orthorhombic Al2O12W3 was studied in B3LYP, where its ΔH_f equals -2.69 eV/atom.